Relaxed structures from a DFT study of an O vacancy near the interface of Al2O3 on In-terminated InAs(001)

They can include metastable forms and reference structures, such as a clean host or a free molecule. Learned potentials proposed many of the starting structures, and made any amorphous part.

A periodic cell (Al124As80H4In96O207, charge +2), relaxed in HSE06:
511
Lattice="12.2171 12.2171 0 -12.2171 12.2171 0 -0.1269 -0.2775 28.9809" pbc="T T T"
In 3.196 5.646 0.025
In 3.264 17.692 0.075
In -9.515 12.321 0.25
In -0.098 8.704 0.311
In 2.695 12.412 0.325
In -3.403 6.23 0.52
In 6.369 8.805 0.497
In 9.385 11.763 0.636
In -6.148 15.268 0.608
In -3.235 18.381 0.604
In -3.552 12.481 0.735
In 6.133 15.313 0.659
In -0.264 21.164 0.725
In -6.081 8.882 0.889
As 1.409 4.244 1.46
As 1.383 16.427 1.498
As 4.503 7.377 1.645
As 1.381 10.532 1.633
As -7.829 13.664 1.831
As 4.312 19.55 1.8
As 1.459 22.816 1.821
As 10.746 13.616 1.854
As -1.536 13.674 1.887
As 4.393 13.735 1.858
As -1.661 7.519 1.986
As 7.466 10.64 1.978
As -4.676 16.798 2.091
As -4.72 10.682 2.158
As 7.526 16.874 2.169
As -1.677 19.639 2.251
In 0.023 5.857 3.173
In 2.978 9 3.162
In 2.865 3.007 3.309
In -0.052 12.042 3.339
In 9.127 15.161 3.342
In 0.068 18.034 3.291
In 2.919 21.221 3.34
In 5.906 12.175 3.411
In -3.052 15.241 3.447
In 2.843 15.215 3.37
In 0.004 24.341 3.436
In 5.919 6.056 3.482
In -3.072 9.111 3.527
In 8.994 9.091 3.531
In -6.351 12.207 3.525
In 5.875 18.286 3.561
As 1.474 7.467 4.744
As -1.533 4.462 4.837
As 4.427 10.519 4.824
As 4.406 4.46 4.909
As -7.786 10.524 4.922
As 10.624 10.612 4.93
As 1.417 13.603 4.89
As -10.734 13.667 4.936
As -4.665 13.693 4.906
As 7.543 13.651 4.862
As 1.445 19.671 4.878
As 7.475 7.543 4.994
As -4.702 7.599 4.952
As -1.549 10.625 4.987
As -1.502 16.68 4.961
As 4.371 16.676 4.975
In -3.128 5.98 6.344
In -0.091 2.941 6.43
In 2.931 6.02 6.429
In -0.031 8.962 6.377
In 2.955 12.07 6.389
In 9.051 12.119 6.425
In 5.998 15.15 6.409
In -6.22 15.189 6.434
In -3.13 18.208 6.41
In -0.102 21.212 6.404
In -6.197 9.097 6.5
In 5.966 9.083 6.465
In -9.258 12.096 6.452
In -3.175 12.134 6.457
In -0.088 15.091 6.488
In 2.926 18.235 6.525
As -1.619 7.483 7.909
As 1.446 10.533 7.911
As 4.487 13.593 7.926
As 10.578 13.644 7.937
As -4.663 16.688 7.943
As 7.548 16.692 7.894
As 1.421 22.77 7.923
As 1.427 4.462 7.95
As 4.501 7.499 7.963
As -4.68 10.617 8.016
As 7.528 10.593 7.963
As -7.704 13.611 7.957
As -1.649 13.619 8.006
As 1.4 16.664 8.004
As -1.625 19.707 7.961
As 4.517 19.747 7.995
In 3.012 9.068 9.445
In -0.108 12.032 9.444
In 12.1 12.085 9.431
In 9.043 15.167 9.449
In 2.966 2.927 9.455
In -0.146 5.929 9.47
In -3.141 9.013 9.459
In 9.049 9.019 9.464
In -9.215 9.106 9.466
In 6.012 12.112 9.506
In 2.961 15.124 9.463
In -3.177 15.17 9.514
In -6.186 18.18 9.506
In -0.152 18.162 9.538
In 6.039 18.173 9.489
In -6.201 12.14 9.569
As 1.492 7.454 10.845
As 10.604 10.547 10.95
As 1.466 19.748 10.897
As 1.398 1.413 10.959
As -1.654 4.397 11.043
As -4.657 7.485 11.015
As -1.607 10.521 10.988
As 4.486 10.588 11.022
As 1.405 13.587 10.962
As 7.535 13.673 11.008
As -7.698 16.6 11.007
As 4.496 16.625 10.996
As -4.647 19.694 11.026
As -7.764 10.635 11.076
As -4.676 13.68 11.093
As -1.667 16.627 11.112
In 2.933 5.929 12.422
In 0.033 8.967 12.363
In 9.086 12.093 12.444
In 2.931 18.204 12.423
In 0.02 21.299 12.431
In -6.229 9.007 12.508
In 6.002 8.993 12.51
In -3.111 12.093 12.505
In 2.95 12.151 12.522
In -0.137 2.833 12.57
In -3.123 5.977 12.572
In -9.322 12.207 12.582
In -0.126 15.018 12.565
In 5.985 15.125 12.595
In -6.215 15.162 12.685
In -3.13 18.231 12.653
As -1.348 7.407 13.888
As 4.358 7.492 13.927
As 1.45 10.523 13.95
As 7.494 10.639 13.915
As -1.368 19.726 13.941
As 1.428 4.412 14.006
As -4.69 10.587 13.957
As 1.427 16.64 13.959
As 4.348 19.754 13.984
As -10.918 10.734 14.078
As 10.655 13.421 14.131
As 7.461 16.727 14.13
As -1.532 13.424 14.202
As 4.458 13.573 14.159
As -7.816 13.653 14.227
As -4.766 16.778 14.239
In -2.894 9.106 15.119
In 9.23 9.181 15.164
In 8.743 14.747 15.263
In -3.401 14.832 15.363
In -9.29 9.299 15.484
In 3.171 15.441 15.465
In 3.11 3.279 15.646
In 0.024 5.911 15.612
In 2.936 9.113 15.564
In -6.323 11.918 15.586
In 0.026 18.141 15.556
In 5.772 18.17 15.579
In 5.649 5.991 15.67
H -3.828 7.658 15.689
In -0.15 11.611 15.693
In 5.868 11.847 15.662
H -3.946 19.925 15.665
O -4.965 13.545 15.92
O 7.189 13.517 15.942
In 11.949 11.868 15.998
O 4.748 10.059 16.117
O -1.123 9.837 16.235
O -7.487 10.079 16.213
O -1.194 22.192 16.283
O 4.06 17.144 16.409
O 3.936 5.019 16.566
O -1.266 17.329 16.824
O -5.731 7.479 16.851
O 6.388 7.513 16.928
O -1.102 5.021 16.98
O 1.396 6.774 17.009
O 1.483 18.885 16.974
O 3.79 7.701 17.187
Al -6.987 8.657 17.171
Al 5.186 8.75 17.223
O 8.334 9.763 17.241
O 1.186 12.312 17.199
O -3.593 9.677 17.305
O 9.052 14.805 17.296
O 2.364 14.87 17.306
O -10.748 12.237 17.36
O -3.3 14.87 17.428
O 3.888 19.795 17.354
O 2.286 2.632 17.458
Al -4.125 7.926 17.51
Al 7.984 8.02 17.538
O 1.77 9.66 17.477
Al 3.12 18.212 17.487
O 1.869 21.785 17.484
O -0.724 1.321 17.607
O -2.334 7.594 17.634
O -2.436 19.91 17.601
O -3.93 5.256 17.738
Al 3.004 6.129 17.668
Al 7.248 13.508 17.699
Al -4.957 13.59 17.681
Al -1.523 9.192 17.836
O -6.272 12.339 17.774
O -0.774 14.016 17.837
Al -2.386 18.142 17.797
Al -1.441 21.374 17.817
Al -2.282 5.847 17.87
O 5.983 12.275 17.869
Al 0.911 13.921 17.892
O -4.035 17.541 17.865
Al 0.948 1.566 18.062
Al 1.419 20.234 18.119
Al 1.315 8.128 18.154
O 8.653 12.595 18.346
Al -3.921 3.685 18.446
Al 1.873 11.183 18.373
O -3.598 12.659 18.402
O -6.233 9.557 18.456
Al 8.698 10.883 18.512
Al -10.208 11.017 18.481
Al -3.414 10.954 18.488
O 5.733 9.629 18.601
Al 9.997 13.824 18.572
O -5.549 15.016 18.629
O 6.754 14.99 18.592
Al -4.027 15.973 18.586
Al -2.265 13.954 18.723
O 10.454 10.594 18.812
O -1.663 10.749 18.75
Al -6.923 11.126 18.796
O 3.441 11.487 18.92
Al 2.935 15.382 18.928
O 2.659 17.137 18.929
O -0.167 20.643 18.852
O 2.51 4.915 19.044
O -0.211 8.533 18.957
Al 5.114 11.237 18.968
Al 2.737 3.172 19.099
O -8.614 11.021 19.226
O 2.391 7.399 19.346
O -4.548 7.6 19.287
O 7.584 7.716 19.283
O 5.539 17.34 19.317
O -6.771 17.411 19.284
O 1.588 14.376 19.542
O -2.192 18.096 19.546
O 2.333 19.64 19.481
O -2.298 5.812 19.639
O 1.408 2.156 19.725
O -3.027 2.846 19.726
Al -5.854 6.489 19.849
Al 6.371 6.518 19.797
O -4.007 10.165 19.879
O -11.353 11.44 19.891
O 0.831 11.605 19.873
O -3.085 15.203 19.896
Al 5.82 15.739 19.909
Al -6.551 15.802 19.861
O 8.069 10.204 19.953
O -8.064 14.867 20.043
O 4.247 14.87 20.019
Al -5.48 9.14 20.085
Al 11.259 11.438 20.128
Al -0.962 11.552 20.148
Al 6.593 9.161 20.18
O 10.732 13.1 20.172
O 5.281 7.827 20.344
O -6.887 7.881 20.332
O -1.643 13.153 20.325
O -0.756 3.517 20.36
Al 1.982 17.987 20.405
O 0.225 18.4 20.398
Al 1.848 5.73 20.511
O 0.157 6.286 20.491
O -0.733 15.615 20.538
Al -0.53 20.068 20.52
Al 3.57 7.925 20.555
Al -0.518 7.956 20.639
O -6.404 10.84 20.557
Al -1.098 17.273 20.614
Al 3.608 20.146 20.556
Al -1.148 5.126 20.748
O 5.592 10.841 20.732
Al -3.262 6.77 20.783
Al -3.17 18.847 20.859
O -2.256 8.197 20.975
Al 0.819 15.041 20.955
O -2.279 20.361 20.977
Al -2.107 2.293 21.205
O -4.807 6.068 21.231
O 3.056 9.461 21.249
O -4.784 18.265 21.162
Al 0.561 2.815 21.291
Al -8.059 10.831 21.251
O -9.111 9.397 21.38
Al 8.954 9.727 21.424
Al -3.182 9.775 21.387
Al -10.644 12.149 21.412
Al 1.587 12.249 21.392
O -8.908 12.383 21.429
Al -2.181 14.574 21.396
O -5.694 15.836 21.385
O 3.086 6.524 21.515
O -1.526 10.563 21.526
O 6.65 15.787 21.455
O 1.734 16.461 21.463
O 3.238 18.721 21.529
O -1.56 22.737 21.53
O 3.336 12.389 21.601
Al -7.963 13.91 21.636
Al 4.265 13.963 21.644
O 1.529 4.308 21.688
O 5.941 13.379 21.72
O -4.7 8.7 21.757
O -6.262 13.315 21.784
O 7.403 8.76 21.913
Al 4.145 10.751 21.871
O 0.327 20.57 21.929
O -2.176 17.697 21.955
O -2.16 5.646 22.121
O 0.331 8.443 22.055
O 0.828 13.694 22.07
O 1.012 1.335 22.207
O 8.835 13.808 22.235
O -3.932 11.118 22.308
O 8.283 11.138 22.342
Al -5.67 11.691 22.318
Al 6.647 11.835 22.251
O -3.53 13.805 22.407
Al 1.765 9.459 22.538
O 0.916 11.037 22.452
Al -5.121 14.616 22.521
O 0.967 23.119 22.483
O -0.946 2.69 22.592
Al -5.157 5.013 22.599
Al -5.25 17.342 22.594
Al 7.182 14.516 22.667
Al 1.812 21.525 22.671
O -7.191 10.898 22.85
O -8.519 14.932 22.884
O 3.679 15.041 22.872
Al 4.034 6.379 22.966
O -1.303 15.226 22.978
O -6.985 17.307 23.024
O 5.323 17.368 23.047
Al 4.078 18.596 23.043
Al -0.703 10.829 23.104
O 5.416 10.97 23.145
Al -0.685 22.915 23.082
O 4.876 7.853 23.206
Al -5.356 8.066 23.234
Al 1.59 16.7 23.245
Al 6.584 8.104 23.347
O 0.21 17.771 23.293
O -4.1 3.858 23.425
Al -3.202 12.347 23.434
Al 9.035 12.383 23.399
O -1.323 12.491 23.404
O -4.183 16.161 23.353
Al 1.504 4.677 23.469
O -7.133 7.762 23.522
O 10.908 12.33 23.524
Al -1.511 17.141 23.546
Al -0.062 1.535 23.642
O 0.178 5.829 23.634
O 3.045 10.479 23.59
Al -0.153 13.938 23.621
Al 0.025 19.652 23.562
Al -1.598 5.555 23.803
O 7.257 12.861 23.788
O 1.771 20.113 23.764
O -4.697 6.508 23.851
O 1.87 8.348 23.867
Al -7.488 15.827 23.903
Al 4.685 15.962 23.938
O -4.929 18.742 23.86
Al 0.148 7.721 23.962
O -5.117 12.252 24.003
O 2.891 17.635 24.024
O 2.881 5.658 24.107
O -9.423 10.037 24.054
O -6.067 14.742 24.112
O 6.077 14.943 24.207
O 1.031 15.368 24.242
O -1.555 18.986 24.246
O -0.542 21.548 24.207
O 1.052 3.207 24.319
O -0.554 9.555 24.324
Al -8.045 11.034 24.377
Al 4.314 11.331 24.417
O -5.367 9.276 24.505
O -1.635 7.155 24.567
O 6.619 9.013 24.946
O 8.932 11.309 24.918
O -3.029 11.381 24.96
Al -3.957 15.773 25.036
Al -3.854 3.63 25.117
Al 2.671 9.27 25.145
O -7.754 12.623 25.05
O 4.491 12.896 25.067
O -2.179 4.392 25.182
Al -4.674 10.732 25.231
O -2.273 16.489 25.197
O 0.588 0.918 25.286
Al -7.019 8.376 25.268
O 0.565 13.176 25.251
Al -5.835 13.332 25.295
Al 6.446 13.504 25.296
Al 2.253 20.997 25.298
O 4.453 4.343 25.513
Al 7.501 10.431 25.51
Al -4.733 6.355 25.616
O 4.53 16.812 25.611
Al -5.02 18.485 25.641
Al 3.701 6.02 25.748
O 4.272 10.172 25.742
Al 3.266 18.055 25.745
O 3.609 19.802 25.716
O 0.587 7.748 25.839
O -7.551 9.994 25.751
O -4.086 14.163 25.775
Al 1.339 2.472 25.878
O 3.498 7.859 25.872
O 8.163 14.276 25.894
Al 1.284 14.718 25.858
Al -1.944 19.049 25.925
O 0.831 20.031 26.027
Al -0.25 21.526 25.997
O -4.979 4.658 26.116
Al 5.176 8.452 26.071
Al -0.096 9.434 26.078
O 1.519 10.338 26.113
O -5.055 16.73 26.087
O 5.573 6.707 26.183
O 6.466 11.711 26.185
Al -1.741 7.202 26.346
O -5.934 7.435 26.306
O 1.41 22.416 26.25
O -5.6 11.789 26.378
O -3.619 19.225 26.373
O -0.889 23.164 26.435
Al 9.656 11.239 26.526
Al -11.572 11.808 26.492
Al 0.668 11.918 26.488
O -3.476 7.112 26.567
Al -2.538 11.024 26.62
O -0.808 11.011 26.632
Al -8.139 13.344 26.607
Al 4.089 13.581 26.634
Al -1.262 4.145 26.741
O -3.818 9.809 26.701
O -6.639 14.293 26.703
O 2.772 14.612 26.651
Al -6.64 16.066 26.736
Al -1.373 16.273 26.738
O -9.479 14.329 26.757
O 5.632 14.422 26.758
Al 5.67 16.191 26.776
O -0.809 17.957 26.831
O -1.546 20.552 26.791
O 8.448 9.964 26.923
O 0.251 3.269 26.992
O 2.469 5.608 26.976
O -0.733 5.82 26.986
O 0.157 15.436 26.979
Al 0.95 6.545 27.086
Al -6.859 10.836 27.149
Al 5.144 10.957 27.099
O 2.231 17.831 27.135
Al -4.698 8.399 27.341
O -1.19 8.611 27.332
Al 0.711 18.815 27.295
Al -3.532 13.925 27.442
Al 8.723 14.077 27.6
O -2.108 2.95 27.733
O 5.566 9.34 27.651
O -8.124 11.933 27.738
O 4.054 12.152 27.744
O 9.407 12.452 27.72
O -2.202 15.044 27.712
Al -3.077 20.802 27.747
O -2.894 12.298 27.756
O -6.158 9.515 28.012
O 0.984 12.744 28.038
O -11.328 12.607 28.076
H -2.966 5.077 28.152
H -2.787 17.307 28.179
O -7.211 16.453 28.359
O 5.023 16.546 28.388
O 1.214 7.123 28.694
In -0.224 2.18 28.786
O -4.662 13.877 28.815
In -0.285 14.383 28.801
O -4.622 7.634 28.949
O 7.578 14.089 28.856
O 0.774 19.465 28.862
O -4.184 19.924 28.852
O -2.109 21.884 28.937

A periodic cell (Al124As80H4In96O207), relaxed in HSE06:
511
Lattice="12.2171 12.2171 0 -12.2171 12.2171 0 -0.1269 -0.2775 28.9809" pbc="T T T"
In 3.327 5.461 0.048
In 3.315 17.74 0.03
In -9.529 12.387 0.315
In 2.702 12.396 0.342
In -0.36 9.246 0.42
In 6.311 8.806 0.528
In -5.799 8.854 0.524
In -3.177 6.183 0.591
In -2.307 11.484 0.618
In 9.299 11.799 0.638
In 6.168 15.265 0.616
In -3.299 18.357 0.592
In -0.275 21.235 0.569
In -6.099 15.306 0.72
As 1.427 4.205 1.46
As 1.446 16.47 1.475
As 4.538 19.604 1.631
As 4.485 7.341 1.679
As 1.537 10.58 1.819
As 1.479 22.794 1.802
As -4.557 10.689 1.882
As -1.404 13.59 1.92
As 10.763 13.551 1.901
As -7.808 13.685 1.873
As 4.422 13.744 1.858
As 7.441 10.63 2.006
As -4.627 4.622 2.104
As -1.52 7.523 2.051
As -1.605 19.628 2.115
As -4.659 16.838 2.214
In 0.113 5.862 3.209
In 3.07 9.001 3.248
In 3.062 21.198 3.213
In 2.888 3.008 3.347
In -6.188 12.127 3.346
In 0.097 18.042 3.264
In -3.127 9.076 3.445
In 9.057 9.053 3.449
In 5.922 12.199 3.431
In -3.026 15.141 3.366
In 9.185 15.173 3.355
In 2.906 15.263 3.352
In 0.123 12.115 3.456
In 5.96 18.302 3.484
In 0.05 24.285 3.457
In 5.921 6.092 3.552
As 1.54 7.466 4.801
As -7.684 10.52 4.824
As 1.54 19.683 4.795
As -1.466 4.452 4.853
As 4.511 10.53 4.894
As -1.526 10.598 4.907
As -10.714 13.649 4.949
As -4.622 13.629 4.865
As 7.594 13.658 4.867
As -1.48 16.641 4.891
As 4.459 16.71 4.936
As -1.572 22.789 4.921
As 4.422 4.461 4.953
As -4.656 7.565 4.959
As 7.535 7.575 4.999
As 1.549 13.682 4.978
In -3.07 5.971 6.346
In -0.024 8.982 6.351
In -9.174 12.065 6.381
In -3.101 12.096 6.41
In 3.034 12.082 6.436
In 9.094 12.108 6.42
In -6.168 15.146 6.388
In 6.054 15.172 6.401
In -3.081 18.182 6.355
In -0.029 21.187 6.354
In -0.06 2.921 6.454
In 2.966 6.019 6.485
In -6.162 9.086 6.459
In 6.052 9.104 6.504
In -0.047 15.132 6.479
In 2.984 18.244 6.477
As -1.57 7.48 7.912
As 1.471 10.544 7.902
As -7.67 13.596 7.929
As 4.564 13.614 7.949
As -4.63 16.68 7.901
As 7.603 16.693 7.906
As -1.578 19.695 7.917
As 1.477 22.765 7.876
As 1.448 4.45 7.982
As 4.551 7.519 7.983
As -4.633 10.603 7.978
As 7.586 10.618 8.008
As -1.608 13.623 7.967
As 10.606 13.632 7.957
As 1.465 16.679 7.984
As 4.562 19.743 7.975
In -3.109 9.006 9.438
In -9.18 9.096 9.43
In 3.038 9.093 9.445
In -0.07 12.058 9.427
In -9.219 15.116 9.447
In -0.066 24.278 9.409
In -0.123 5.928 9.494
In -6.155 12.126 9.52
In 6.065 12.14 9.546
In 3.005 15.127 9.458
In -3.143 15.163 9.468
In 9.078 15.167 9.473
In -0.12 18.147 9.491
In -6.144 18.169 9.484
In 6.08 18.177 9.485
In -3.104 21.227 9.45
As 1.51 7.482 10.849
As 1.509 19.709 10.841
As 1.43 1.386 10.967
As -4.61 7.482 11.009
As -1.584 10.544 10.952
As -7.719 10.624 11.026
As 4.502 10.623 11.037
As 1.436 13.605 10.97
As -4.648 13.684 11.045
As -7.674 16.597 10.987
As 4.554 16.604 10.993
As -4.616 19.698 11.007
As -1.577 22.773 10.951
As -1.633 4.402 11.083
As 7.579 13.694 11.061
As -1.635 16.618 11.075
In 0.035 21.225 12.349
In 2.968 5.95 12.395
In 0.033 9 12.352
In 2.965 18.172 12.382
In -6.18 9.023 12.476
In 6.038 9.02 12.488
In -3.096 12.099 12.467
In 9.129 12.103 12.479
In -0.104 2.817 12.574
In -3.11 5.99 12.62
In -9.243 12.189 12.555
In 2.977 12.191 12.559
In -0.106 15.034 12.568
In -6.196 15.14 12.645
In -3.11 18.208 12.611
In 6.027 15.147 12.656
As -1.377 7.504 13.904
As 4.393 7.516 13.903
As -4.715 10.661 13.925
As 7.504 10.663 13.932
As -1.383 19.727 13.894
As 4.382 19.745 13.884
As 1.446 4.439 13.978
As 1.431 10.565 13.961
As 1.443 16.661 13.965
As 1.425 22.788 13.963
As -1.551 13.442 14.184
As 10.669 13.448 14.198
As -7.753 13.62 14.216
As 4.468 13.622 14.221
As -4.747 16.755 14.198
As 7.47 16.761 14.214
In -3 9.159 15.15
In 9.213 9.154 15.158
In -3.448 14.796 15.369
In 8.773 14.802 15.387
In 3.175 3.287 15.545
In 0.005 5.946 15.54
In -9.276 9.148 15.517
In 2.947 9.145 15.522
In 3.17 15.512 15.533
In 0.001 18.17 15.523
In 5.719 6.01 15.62
H -3.955 7.709 15.65
In 5.696 18.24 15.601
H -3.965 19.926 15.648
In -0.196 11.652 15.7
In -6.325 11.88 15.7
In 5.894 11.881 15.709
In -0.195 23.872 15.712
O -5.016 13.541 16.002
O 7.207 13.54 16.015
O -7.477 10.09 16.107
O 4.743 10.086 16.124
O -1.22 9.905 16.263
O -1.227 22.126 16.269
O 4.008 5.016 16.508
O 3.994 17.243 16.497
O -1.331 5.145 16.766
O -1.325 17.357 16.752
O -5.834 7.546 16.888
O 6.385 7.542 16.911
O 1.39 6.701 17.003
O 1.381 18.936 16.98
O 3.766 7.704 17.137
O 3.765 19.927 17.113
Al -7.054 8.761 17.195
Al 5.164 8.756 17.212
O -3.922 9.814 17.245
O -11.061 12.29 17.234
O 1.161 12.28 17.221
O 8.307 9.804 17.271
O 2.378 14.82 17.34
O 2.383 2.609 17.358
O -3.293 14.875 17.414
O 8.929 14.872 17.434
O 1.738 9.62 17.481
O 1.74 21.847 17.48
Al 3.034 6.098 17.588
O -2.48 7.731 17.609
Al -4.269 8.076 17.559
Al 7.949 8.066 17.584
Al 3.021 18.328 17.577
O -2.481 19.94 17.608
O -0.756 1.81 17.821
Al -2.418 5.959 17.774
Al -1.475 9.188 17.847
Al -4.961 13.565 17.768
Al 7.263 13.562 17.78
O -0.764 14.011 17.797
O -4.062 17.545 17.825
Al -2.421 18.165 17.753
O -4.051 5.33 17.877
O -6.211 12.283 17.922
O 6.012 12.278 17.933
Al 0.916 13.891 17.928
Al -1.491 21.409 17.853
Al 0.922 1.681 17.954
Al 1.342 8.065 18.139
Al 1.327 20.292 18.126
Al -10.374 11.146 18.387
Al 1.844 11.14 18.381
O -3.56 12.669 18.435
Al -3.555 10.946 18.517
Al 8.662 10.947 18.537
O 8.661 12.67 18.455
Al -4.001 3.762 18.591
O -6.537 9.621 18.594
O 5.691 9.613 18.61
Al -4.012 15.986 18.563
Al -2.243 13.967 18.704
Al 9.983 13.966 18.726
O -5.501 14.996 18.73
O 6.727 14.988 18.749
O -1.796 10.652 18.797
O 10.421 10.655 18.812
O -0.218 8.444 18.914
O -8.804 11.489 18.91
O 3.414 11.47 18.912
O 2.598 17.084 18.942
O -0.224 20.671 18.91
Al 2.933 3.133 18.975
O 2.619 4.872 18.967
Al -7.13 11.235 18.977
Al 5.09 11.228 18.984
Al 2.921 15.348 18.96
O 2.434 7.352 19.325
O -4.681 7.724 19.277
O 7.547 7.707 19.309
O 2.432 19.559 19.291
O -6.694 17.335 19.44
O 5.521 17.332 19.427
O -2.151 5.913 19.512
O -2.195 18.103 19.496
O 1.596 2.133 19.618
O 1.581 14.34 19.593
O -2.994 3.044 19.874
Al -5.824 6.496 19.866
Al 6.375 6.502 19.899
O -4.195 10.222 19.942
O -11.445 11.534 19.881
O 0.768 11.53 19.872
O -3.025 15.25 19.853
O 8.02 10.221 19.959
Al 5.786 15.749 20.044
Al -1.043 11.511 20.144
O -7.988 14.851 20.091
O 4.219 14.852 20.078
Al -6.423 15.747 20.05
Al -5.659 9.148 20.166
Al 6.558 9.155 20.194
Al 11.181 11.508 20.161
O -6.951 7.803 20.336
O 10.606 13.149 20.319
O -1.616 13.153 20.3
O 0.225 18.399 20.338
Al 1.96 5.689 20.444
O 0.252 6.171 20.361
O 5.264 7.816 20.366
Al 1.932 17.909 20.409
O -0.655 3.381 20.521
Al -1.06 5.026 20.547
O -0.692 15.61 20.483
Al 3.562 20.113 20.538
Al -0.592 7.802 20.557
Al 3.559 7.909 20.567
Al -1.089 17.259 20.551
Al -0.59 20.04 20.562
O -6.688 10.786 20.748
O 5.525 10.788 20.76
Al -3.152 18.828 20.847
Al -3.123 6.587 20.88
O -2.333 8.15 20.975
Al 0.812 15.008 21.029
O -2.335 20.377 20.959
Al 0.856 2.802 21.076
O -4.736 6.045 21.211
O -9.25 9.406 21.217
O -4.754 18.284 21.241
O 2.963 9.415 21.252
Al -2.118 2.387 21.383
Al -3.309 9.728 21.413
Al 8.914 9.733 21.428
Al -10.692 12.154 21.416
Al 1.512 12.165 21.406
Al -2.142 14.61 21.356
O 3.102 6.509 21.525
O -1.636 10.541 21.511
O 10.591 10.534 21.528
O 3.087 18.712 21.487
O 1.743 4.232 21.609
O -8.937 12.297 21.618
O 3.269 12.31 21.611
Al -7.997 13.854 21.644
Al 4.213 13.864 21.636
O -5.528 15.79 21.579
O 6.687 15.784 21.571
O 1.687 16.443 21.56
O -6.304 13.292 21.652
O 5.908 13.298 21.664
O -2.078 5.492 21.89
O -4.88 8.801 21.903
O 7.341 8.809 21.933
Al -8.148 10.644 21.904
Al 4.065 10.668 21.915
O -2.112 17.74 21.883
O 0.27 8.279 21.968
O 0.287 20.499 21.958
O 0.829 1.395 22.123
O 0.8 13.618 22.101
Al -5.643 11.72 22.224
Al 6.583 11.734 22.242
O -3.964 11.152 22.342
O 8.259 11.161 22.348
O -3.47 13.886 22.332
O 0.816 10.939 22.448
O 8.764 13.887 22.355
Al 1.63 9.347 22.502
Al 1.656 21.54 22.505
O 0.838 23.141 22.455
Al -5.162 14.378 22.603
Al 7.065 14.383 22.613
Al -5.146 5.113 22.679
Al -5.135 17.348 22.705
O -8.376 14.911 22.938
O 3.798 14.918 22.92
O -1.266 15.195 22.928
O -1.236 2.969 22.963
Al 4.049 6.394 22.984
O -6.93 17.364 23.02
O 5.261 17.364 22.981
Al 4.017 18.608 22.956
O -7.409 7.903 23.142
Al -0.828 10.782 23.083
Al -0.799 22.97 23.093
O 4.817 7.914 23.189
O -6.873 10.907 23.153
O 5.339 10.932 23.163
Al -5.702 8.15 23.34
Al 1.471 16.786 23.339
Al 1.571 4.594 23.412
O 0.18 5.608 23.44
Al 6.528 8.157 23.377
Al -3.262 12.418 23.421
Al 8.971 12.405 23.448
O 0.107 17.827 23.423
O -3.776 4.32 23.523
O -1.395 12.443 23.493
O 10.846 12.42 23.508
O -3.767 16.556 23.531
Al -1.718 4.941 23.591
O -9.219 10.358 23.585
O 2.985 10.428 23.605
Al -0.181 13.925 23.646
Al -1.799 17.172 23.593
Al -0.145 1.687 23.665
Al 0.013 7.436 23.769
O -5.079 12.781 23.778
O 7.151 12.787 23.789
Al 0.007 19.645 23.816
O 1.792 20.41 23.817
O -5.007 6.603 23.882
O 1.712 8.283 23.866
Al -7.422 15.926 23.94
Al 4.765 15.938 23.907
O -4.995 18.837 23.94
O 2.821 17.762 24.024
O 2.902 5.614 24.113
O -1.708 6.735 24.243
O -0.799 9.432 24.198
O -5.859 15.049 24.187
O 6.302 15.044 24.168
O -0.722 21.576 24.165
O 1.105 3.134 24.288
O 1.048 15.345 24.259
O -1.766 18.942 24.3
Al -7.973 11.26 24.434
Al 4.252 11.335 24.438
O -5.623 9.066 24.929
O -3.31 11.357 24.938
O 6.553 9.076 24.972
O 8.927 11.322 24.953
O -7.783 12.845 25.041
O 4.495 12.916 25.049
Al -3.843 3.615 25.124
Al 2.595 9.25 25.071
Al -3.907 15.827 25.13
Al 2.646 21.345 25.067
O 0.608 0.893 25.247
O -2.119 4.167 25.34
O 0.551 13.139 25.262
Al -5.711 13.477 25.336
Al 6.478 13.507 25.323
O -2.174 16.362 25.346
Al -4.745 10.468 25.496
Al 7.478 10.465 25.542
O 4.485 16.742 25.543
O 4.48 4.416 25.576
Al -4.92 6.314 25.637
O 0.259 7.562 25.703
Al 3.347 18.139 25.711
Al -5.016 18.578 25.713
O 0.42 19.762 25.69
Al 3.637 6.043 25.802
O 3.456 7.869 25.801
O -7.998 10.097 25.767
O 4.192 10.206 25.784
O 3.581 19.925 25.762
Al 1.325 2.439 25.886
Al -0.304 9.316 25.911
O -4.032 14.206 25.911
O 8.185 14.22 25.886
Al 1.291 14.684 25.87
Al -0.256 21.462 25.894
Al -1.629 6.877 25.978
O 1.362 10.203 26.005
Al -1.905 19.071 26.017
O 1.427 22.356 25.992
Al -7.002 8.41 26.146
Al 5.118 8.49 26.101
O 7.244 16.801 26.128
O -5.78 11.71 26.202
O 6.446 11.736 26.223
O -5.012 16.823 26.158
O 5.561 6.771 26.274
O -3.429 6.959 26.286
Al -11.546 11.759 26.415
O -0.841 23.11 26.431
O -6.297 6.875 26.499
O -0.891 10.94 26.503
Al -2.574 11.241 26.53
Al 0.626 11.817 26.452
O -3.611 19.301 26.475
Al 9.695 11.167 26.555
Al -8.134 13.535 26.617
Al 4.102 13.594 26.632
O -6.597 14.379 26.681
O 5.636 14.459 26.706
O 2.754 14.566 26.701
O -9.468 14.517 26.783
Al -6.566 16.146 26.783
Al 5.651 16.247 26.759
Al -1.277 4.044 26.871
O -3.779 9.937 26.902
O 8.407 9.971 26.945
Al -1.315 16.246 26.86
O -1.567 20.615 26.856
O 0.206 3.122 27.032
O -1.598 8.448 26.983
O 0.218 15.408 27.031
O -0.868 17.947 27.041
O -0.714 5.711 27.054
O 2.412 5.78 27.119
Al -7.106 10.937 27.097
Al 5.119 10.976 27.12
O 2.266 17.883 27.079
Al 0.834 6.679 27.18
Al 0.709 18.825 27.165
Al -3.333 8.328 27.387
Al 8.729 14.017 27.603
O -6.67 9.369 27.702
O 5.511 9.362 27.684
O -8.18 12.123 27.745
O 9.485 12.425 27.713
Al -3.496 14.014 27.657
O 4.061 12.186 27.764
O -2.801 12.391 27.777
Al -3.141 20.784 27.757
O -2.136 2.899 27.914
O -2.102 15.076 27.923
O -11.273 12.543 28.004
O 0.96 12.602 28.023
H -2.977 5.122 28.091
H -3.085 17.247 28.128
O -7.196 16.474 28.399
O 5.015 16.497 28.386
O 0.876 7.787 28.47
O 0.9 19.803 28.544
In -0.255 2.041 28.805
O -4.124 7.769 28.833
O 7.546 13.898 28.834
O -4.729 14.116 28.8
In -0.214 14.341 28.844
O -4.227 19.95 28.927
O -2.18 21.929 28.95
